Sc2Mg3Fe2 (#65) | r2SCAN | shortest Fe–Fe bond length 2.35 Å | minimum Sc–Fe interatomic distance 2.72 Å | minimum Mg–Fe interatomic distance 2.86 Å | shortest Mg–Mg bond length 3.12 Å
CaAtBr (C2/m) | r²SCAN+rVV10 | minimum Ca–Br interatomic distance 2.90 Å | minimum Ca–At interatomic distance 3.21 Å
C10H23NO4 (#2) | r²SCAN+rVV10 | minimum H–O interatomic distance 0.97 Å | minimum C–H interatomic distance 1.08 Å | shortest C–C bond length 1.39 Å | minimum C–N interatomic distance 1.49 Å
Zr6AlC4 (Cmcm) | r2SCAN | minimum Zr–C interatomic distance 2.24 Å | minimum Zr–Al interatomic distance 2.77 Å
Na2MnBr6 (#14) | r²SCAN+U+rVV10 | minimum Mn–Br interatomic distance 2.48 Å | minimum Na–Br interatomic distance 2.96 Å
NbCuGa (I4/mmm) | r2SCAN | minimum Cu–Ga interatomic distance 2.48 Å | minimum Nb–Ga interatomic distance 2.65 Å
Rb3KCu2P2 (#6) | r²SCAN+rVV10 | minimum Cu–P interatomic distance 2.22 Å | minimum Rb–K interatomic distance 3.40 Å | minimum Rb–P interatomic distance 3.41 Å | shortest Rb–Rb bond length 3.44 Å
C11H5AuCl2F5N (#2) | r²SCAN+rVV10 | minimum H–C interatomic distance 1.08 Å | minimum C–F interatomic distance 1.33 Å | minimum N–C interatomic distance 1.34 Å | shortest C–C bond length 1.38 Å | minimum Au–C interatomic distance 2.01 Å | minimum Au–Cl interatomic distance 2.29 Å
Mg2IrP (Amm2) | r2SCAN | minimum Ir–P interatomic distance 2.25 Å | minimum Mg–P interatomic distance 2.67 Å
PaRuGa2 (#11) | r2SCAN | minimum Pa–Ru interatomic distance 2.51 Å | minimum Ru–Ga interatomic distance 2.60 Å
TiVRu (P3m1) | r2SCAN | minimum Ti–V interatomic distance 2.61 Å | minimum V–Ru interatomic distance 2.62 Å | minimum Ti–Ru interatomic distance 2.63 Å
LaCuZnIn (#216) | r2SCAN | minimum Cu–In interatomic distance 3.01 Å | minimum La–Cu interatomic distance 3.01 Å | minimum La–Zn interatomic distance 3.01 Å
Ba2PrRuO6 (#225) | r2SCAN | minimum Ru–O interatomic distance 1.95 Å | minimum Pr–O interatomic distance 2.33 Å | minimum Ba–O interatomic distance 3.03 Å
Cs2KGdAt6 (#225) | r²SCAN+rVV10 | minimum Gd–At interatomic distance 3.10 Å | minimum K–At interatomic distance 3.33 Å | minimum Cs–At interatomic distance 4.55 Å
C34H20CaO8 (#2) | r²SCAN+rVV10 | minimum H–O interatomic distance 1.02 Å | minimum H–C interatomic distance 1.08 Å | minimum C–O interatomic distance 1.23 Å | shortest C–C bond length 1.38 Å | minimum Ca–O interatomic distance 2.31 Å
Tl3NbS4 (#2) | r²SCAN+rVV10 | minimum Nb–S interatomic distance 2.27 Å | minimum Tl–S interatomic distance 3.04 Å
RbKSiS3 (#12) | r²SCAN+rVV10 | minimum Si–S interatomic distance 2.07 Å | minimum K–S interatomic distance 3.13 Å | minimum Rb–S interatomic distance 3.32 Å
Rb3KBr4 (#221) | r²SCAN+rVV10 | minimum K–Br interatomic distance 3.39 Å | minimum Rb–Br interatomic distance 3.39 Å
LuAuSi (#187) | r2SCAN | minimum Au–Si interatomic distance 2.52 Å | minimum Lu–Si interatomic distance 2.90 Å | minimum Lu–Au interatomic distance 2.93 Å
Cu2AuCl6 (#15) | r²SCAN+U+rVV10 | minimum Cu–Cl interatomic distance 2.21 Å | minimum Au–Cl interatomic distance 2.31 Å
PtCuAgIn (#216) | r2SCAN | minimum Cu–Ag interatomic distance 2.76 Å | minimum Pt–Cu interatomic distance 2.76 Å | minimum Pt–In interatomic distance 2.76 Å
Pb2AsI (#166) | r²SCAN+rVV10 | minimum Pb–As interatomic distance 2.97 Å | minimum Pb–I interatomic distance 3.46 Å
TlCuPO4 (#15) | r2SCAN | minimum P–O interatomic distance 1.51 Å | minimum Cu–O interatomic distance 1.91 Å | minimum Tl–O interatomic distance 2.59 Å
NbFeSi (Pnma) | r2SCAN | minimum Fe–Si interatomic distance 2.36 Å | minimum Nb–Si interatomic distance 2.60 Å